Computed values

At the CCSD(T)//ωB97X-D3(BJ) level, the reaction Mg(CF3)Cl(g) + e⁻ → Mg(CF3)(g) + Cl⁻(g) (remark: not checked against measurements) shows a thermochemical threshold energy at 0 K of 1.23 eV. According to r2SCAN molecular dynamics, the recoil ejection of F from the surface of fluorinated α-Al2O3(0001), with 5.1 terminal F and 5.1 bridging F per nm² (8.106 eV primary knock-on atom F in the topmost position, 1 F–Al bond to the slab, directed along the normal toward vacuum, 1.37 nm² cell, 0 K, one simulation) has a force pulling the F back (at 6.21 fs) of 4.83 eV/Å, a force pulling the F back (at 13.74 fs) of 3.93 eV/Å, a force pulling the F back (at 21.71 fs) of 2.67 eV/Å, a force pulling the F back (at 34.32 fs) of 1.44 eV/Å, a force pulling the F back (at 50.98 fs) of 0.66 eV/Å and a force pulling the F back (at 68.98 fs) of 0.32 eV/Å. At the r2SCAN level, Pca2₁ ZrO2 with 6.25% Sc on cation sites, compensated by vacancies on 1.56% of O sites ((001)-oriented film, ε = +1% (biaxial), one Zr30Sc2O63 special quasirandom structure, monodomain, x1 along the long cell axis, x3 along P referenced to fluorite) (remark: not checked against measurements) shows a piezoelectric constant e33 of -1.60 C/m², a piezoelectric constant e31 of -2.29 C/m², a piezoelectric constant e32 of -1.84 C/m², a piezoelectric constant e15 of -0.40 C/m² and a piezoelectric constant e24 of 0.63 C/m². According to HSE06, Ge migration by the interstitial mechanism in InGaZnO4 (P2/m) (with its cations ordered, path: the lowest for long-range travel along one line, charge +2) (remark: not checked against measurements) has a migration barrier of 1.62 eV. According to r2SCAN+rVV10//rev-vdW-DF2, the bond scission of adsorbed CH3CHNCH3 that gives CH3CNCH3* and H* on ruthenium (10-11) (remark: the same calculation in rev-vdW-DF2 missed its lab check) has an activation barrier from the adsorbed reactant of 0.10 eV and an energy of the transition state relative to the gas-phase reactant of -2.49 eV. According to LAK on r2SCAN geometries, an O atom (bonded to 2 Ga and 1 Zn at 1.79 to 2.01 Å) in a-InGaZnO (In:Ga:Zn = 1:2:1) (sample 3, generated by quenching, no defect introduced) (remark: such values missed their lab check; a learned potential made the glass) has a quadrupole coupling C_Q of ¹⁷O of 4.60 MHz. At the r2SCAN-D4//ωB97X-D3(BJ) level, the gas-phase dissociation W(O)Me → WMe + O (remark: not checked against measurements) shows a bond dissociation energy at 0 K of 7.38 eV. According to a collision-limit estimate on ωB97M(2)//PBE0-D3(BJ), the gas-phase reaction InHCl2 → InHCl + Cl (remark: not checked against measurements) has a log10 of an upper bound on the high-pressure rate constant in s⁻¹ (200 °C) of -25.6, a log10 of an upper bound on the high-pressure rate constant in s⁻¹ (300 °C) of -18.2 and a log10 of an upper bound on the high-pressure rate constant in s⁻¹ (400 °C) of -13.0. At the HSE06 ΔSCF on r2SCAN+rVV10 geometries level, a C atom (in C4F5; bonded to F and 2 C) of reacted hexafluorobutadiene (split into C5H3F5 (with CH3 from the slab, with no bond to the surface) and F (on Si)) on am-SiO2 with a surface concentration of 4.1 Si-CH3 moieties per nm² (adsorbate coverage of 0.69 per nm²) (remark: not checked against measurements; one small patch, and a learned potential made the glass; other products may be lower) shows a core-level C 1s binding-energy shift (relative to C bonded to 2 C and F in gaseous C4F6) of -0.48 eV. According to binary-encounter-Bethe (BEB) theory on Hartree-Fock orbitals with an ωB97M-V threshold, gaseous RhCp(CO)2 (name: dicarbonyl(cyclopentadienyl)rhodium) (remark: not checked against measurements; Hartree-Fock's electronic state may differ from DFT's) has a total electron-impact ionization cross section at 50 eV of 18.5 Å², a total electron-impact ionization cross section at 70 eV of 20.1 Å², a total electron-impact ionization cross section at 100 eV of 20.1 Å², a total electron-impact ionization cross section at 200 eV of 16.6 Å², a total electron-impact ionization cross section at 500 eV of 10.1 Å² and a total electron-impact ionization cross section at 1000 eV of 6.23 Å². According to ωB97M-V//r2SCAN+rVV10, BCl3 adsorbed on Cl/Si0.5Ge0.5(100)-(2×1) (two Cl per dimer, one on each atom) (1.22 nm² supercell) (remark: not checked against measurements; one random arrangement of the alloy) has a molecular adsorption energy (negative if bound) of -0.29 eV. According to r2SCAN+rVV10, tetragonal (P42/nmc) HfO2 with La on 6.25% of the cation sites and compensating vacancies on 1.56% of the O sites (clamped to the polar phase's (111) plane at 0% biaxial strain, in its own lowest orientation, one quasi-random Hf30La2O63 cell) (remark: this method missed its lab check; the tetragonal cell is distorted, and is tetragonal only on average) has a mean static permittivity (at fixed strain) of 31.2, a static permittivity normal to the film (at fixed strain, with its fourfold axis at about 55° to the film's normal) of 33.1, a lowest principal static permittivity (at fixed strain) of 22.8, a middle principal static permittivity (at fixed strain) of 29.6 and a highest principal static permittivity (at fixed strain) of 41.3. At the r2SCAN level, heavily bismuth-doped 3C-SiC (F-43m, doping concentration 1.5×10²¹ cm⁻³, 3.12% C-site substitution) (neutral dopants in a periodic supercell, undoped r2SCAN lattice parameters, without SOC) (remark: the same calculation in HSE06 missed its lab check) shows a calculated change in the band gap (undoped host with as many electrons in jellium) of -0.013 eV, an optical effective mass (undoped host with as many electrons in jellium) of 0.371 m_e and a unscreened plasma energy (undoped host with as many electrons in jellium) of 2.37 eV. According to harmonic transition-state theory on rev-vdW-DF2, the reaction Ni(acac)* + H* → Ni* + Hacac* on Ni/Si-terminated NiSi(111) (Hacac: acetylacetone (enol), acac: acetylacetonate) (remark: this method missed its lab check on barriers; the barrier may be far too high, as the path may not begin at the reactant's lowest pose) has a log10 of the forward rate constant in s⁻¹ (200 °C, per site at unit coverages) of -2.3, a log10 of the forward rate constant in s⁻¹ (300 °C, per site at unit coverages) of 0.7, a log10 of the forward rate constant in s⁻¹ (400 °C, per site at unit coverages) of 2.8 and a log10 of the backward rate constant in s⁻¹ (300 °C, per site at unit coverages) of 9.1. At the optB88-vdW//rev-vdW-DF2 level, the elementary step SiICH3* + * → CH3* + SiI* on tetragonal WSi2(112) with Si termination (remark: the same calculation in rev-vdW-DF2 missed its lab check; the surface itself rearranges; a much lower path may exist) shows an activation barrier from the adsorbed reactant of 1.36 eV. According to r2SCAN+rVV10, a rutile TiO2 supercell (8 formula units) with 7 Ge substituting for Ti (one quasi-random cell, stress-free, space group Immm, the ideal rutile cell's axes a ≤ b) (remark: this method missed its lab check; undoped rutile TiO2 comes out much too soft) has a soft-mode frequency along a of 115 cm-1, a soft-mode frequency along b of 115 cm-1, a soft-mode frequency along c of 470 cm-1, a soft-mode share of the ionic permittivity along a of 0.13, a soft-mode share of the ionic permittivity along b of 0.13 and a soft-mode share of the ionic permittivity along c of 0.93.